[PBEsol on HSE06 geometries] tetragonal O3SrTi (space group I4/mcm, #140), Cr atom occupying a Ti lattice site (Cr_Ti), charge 0, spin 1, about C1 symmetry, nucleus: Ti with 6 O at 1.87 to 2.06 Å, 3.86 Å from the atom with the most spin, mean of 2 alike (remark: not checked against measurements; some of the distortion may be the host's own): e²qQ/h of ⁴⁷Ti = 3.84 MHz
[HSE06 hybrid DFT] rutile TiO2 (space group P42/mnm), Mo on Ti's site, charge +1, spin 1/2, about Cs symmetry, nucleus: Ti with 6 O at 1.91 to 2.02 Å, 2.99 Å from the atom with the most spin, mean of 2 alike (remark: not checked against measurements; its structure isn't quite that of the measured centre): e²qQ/h of ⁴⁷Ti = -18.9 MHz, η_Q = 0.62